First-principles data

Compound & Theory & Remark & Static dielectric constant \\
\hline
a-In2O3-SnO2-Ga2O3 (molar ratio 28.6:57.1:14.3) & r²SCAN & a learned potential made the glass & 14.6 \\
a-Se40As30Si30 & r²SCAN & a learned potential made the glass & 7.16 \\
a-ZrO2–SrO–La2O3 (56.2 mol% ZrO2, 35.7 mol% SrO, 8.1 mol% La2O3) & r²SCAN & a learned potential made the glass & 19.9 \\
a-La2O3–ZrO2–Al2O3 (48.8 mol% La2O3, 45 mol% ZrO2, 6.2 mol% Al2O3) & r²SCAN & a learned potential made the glass & 24.0 \\
a-SnO2–In2O3–HfO2 (75.1 mol% SnO2, 10.5 mol% In2O3, 14.4 mol% HfO2) & r²SCAN & a learned potential made the glass & 16.4 \\
amorphous Ge40Te53S7 & r²SCAN & a learned potential made the glass & 26.1 \\
amorphous In78Zn22 oxide & r²SCAN & a learned potential made the glass & 15.6 \\
amorphous Hf80La20 oxide & r²SCAN & a learned potential made the glass & 21.2 \\
a-Ta2O5–HfO2 (83.5 mol% Ta2O5, 16.5 mol% HfO2) & r²SCAN & a learned potential made the glass & 20.0 \\
amorphous As40Sb23Se37 & r²SCAN & a learned potential made the glass & 20.4 \\
amorphous La54Zr46 oxide & r²SCAN & a learned potential made the glass & 26.1 \\
a-SiO2–P2O5–Li2O (88.3 mol% SiO2, 6.1 mol% P2O5, 5.6 mol% Li2O) & r²SCAN & a learned potential made the glass & 4.34 \\
amorphous Ge19S71Te10 & r²SCAN & a learned potential made the glass & 7.71 \\
amorphous Ge37As21Se42 & r²SCAN & a learned potential made the glass & 15.8 \\
amorphous Si48H42N10 at 2.176 g/cm³ & r²SCAN & a learned potential made the glass & 10.1 \\
a-Ta2O5–ZnO–BaO–HfO2 (56.2 mol% Ta2O5, 20.3 mol% ZnO, 12.5 mol% BaO, 10.9 mol% HfO2) & r²SCAN & a learned potential made the glass & 18.4 \\
amorphous Ge41Te30Se29 & r²SCAN & a learned potential made the glass & 21.8 \\
amorphous Ta68Nb24La8 oxide & r²SCAN & a learned potential made the glass & 20.2 \\
a-Al2O3–SiO2 (57.5 mol% Al2O3, 42.5 mol% SiO2) & r²SCAN & a learned potential made the glass & 7.14 \\
a-ZnO–Ga2O3–GeO2 (72.1 mol% ZnO, 9.3 mol% Ga2O3, 18.6 mol% GeO2) & r²SCAN & a learned potential made the glass & 11.9 \\
a-SnO2-In2O3 (molar ratio 69.3:30.7) & r²SCAN & a learned potential made the glass & 14.8 \\
a-Hf0.5La0.5O0.7N0.7 & r²SCAN & a learned potential made the glass & 25.3 \\
a-Ta2O5–HfO2–SiO2–Nb2O5 (22 mol% Ta2O5, 37.7 mol% HfO2, 36.5 mol% SiO2, 3.8 mol% Nb2O5) & r²SCAN & a learned potential made the glass & 12.8 \\
amorphous Ge27Si5Se47Te21 & r²SCAN & a learned potential made the glass & 11.2 \\
a-ZnO–In2O3–SiO2–HfO2 (40.2 mol% ZnO, 14.9 mol% In2O3, 29.9 mol% SiO2, 14.9 mol% HfO2) & r²SCAN & a learned potential made the glass & 13.1 \\
a-HfO2–ZnO (60 mol% HfO2, 40 mol% ZnO) & r²SCAN & a learned potential made the glass & 17.1 \\
a-ZrO2–Al2O3–HfO2–Y2O3 (64.7 mol% ZrO2, 9.8 mol% Al2O3, 19.7 mol% HfO2, 5.8 mol% Y2O3) & r²SCAN & a learned potential made the glass & 19.6 \\
amorphous Ge32Se43S25 & r²SCAN & a learned potential made the glass & 7.17 \\
amorphous In66Zn16Ga11Sn7 oxide & r²SCAN & a learned potential made the glass & 14.5 \\
a-TiO2–Al2O3–SiO2 (80.2 mol% TiO2, 9.9 mol% Al2O3, 9.9 mol% SiO2) & r²SCAN & a learned potential made the glass & 20.2 \\
a-Ge32Sb30S38 (at.%) & r²SCAN & a learned potential made the glass & 23.0 \\
a-La2O3–SiO2–ZrO2 (47.1 mol% La2O3, 41.2 mol% SiO2, 11.8 mol% ZrO2) & r²SCAN & a learned potential made the glass & 20.0 \\